Computed values

Within HSE12, a Pt_{Ru} center in TiRu₄Al₃ in I4/mmm (1 in 16) is found to have a density of states within about 0.4 eV of the Fermi energy of 0.410 states/eV per atom.

Within PBEsol, a neutral Ti vacancy (next to 3 Ni, 7 Si and 2 Ti) in HfTi3Ni3Si5 in Pm (24-atom cell) is found to have a density of states within about 0.4 eV of the Fermi energy of 0.647 states/eV per atom.

Within LDA, a Zn_{Ag} center in L12 Ag₃In (1 in 24) (remark: doubtful) is found to have a density of states within about 0.4 eV of the Fermi energy of 0.312 states/eV per atom.

Within rVV10, a S_{Se} center (site 3 of 7) in Nb₂W₂Se₇Te in P1 (1 in 14) is found to have a density of states within about 0.4 eV of the Fermi energy of 0.549 states/eV per atom.

A Va_{Ge}⁰ center (next to 1 C) in Ge₂Si₂C in Cm (50-atom cell) was studied in GFN1-xTB (tight binding), where its density of states within about 0.4 eV of the Fermi energy equals 0.273 states/eV per atom.

Within r²SCAN, a Va_{La}⁰ center in MgLa₂YN in P4/mmm (30-atom cell) is found to have a density of states within about 0.4 eV of the Fermi energy of 0.746 states/eV per atom.

A Va_{Mo}⁰ center (8-fold site) in TiMo in Pmmn (32-atom cell) was studied in HSE06, where its density of states within about 0.4 eV of the Fermi energy equals 0.701 states/eV per atom.

Within r²SCAN, Au substituting for Cu (next to 4 Cr and 8 Pt) in CrPt4Cu3 in C2/m (1 in 12) is found to have a density of states within about 0.4 eV of the Fermi energy of 0.639 states/eV per atom, a net spin magnetisation per cell of 12.99 μ_B and a maximum site-projected spin moment of 3.105 μ_B.

Au₆CuAgSn₆ in R3 was studied in PBEsol, where its density of states within about 0.4 eV of the Fermi energy equals 0.346 states/eV per atom, its highest Γ-point phonon frequency of the simulation cell equals 166.6 cm⁻¹ and its mixing energy relative to Au₃AgSn₃ and Au₃CuSn₃ in the R3̄ structure equals 0.010 meV/atom.

Within BEEF-vdW, Hf₂RuAl₃ in P6₃/mmc is found to have a density of states within about 0.4 eV of the Fermi energy of 0.763 states/eV per atom.

Within GFN1-xTB (tight binding), a Va_{Si}⁰ center (site 2 of 5) in Si₅C₇ in Pmm2 (48-atom cell) is found to have a density of states within about 0.4 eV of the Fermi energy of 0.032 states/eV per atom.

Ge₂BiInTe₅ in P3m1 was studied in HISS, where its density of states within about 0.4 eV of the Fermi energy equals 0.230 states/eV per atom.